First-principles data

crystal  symmetry  functional  computed E$_g$^dir [eV]
orthorhombic PbS$_2$  No. 62  HSE06  1.119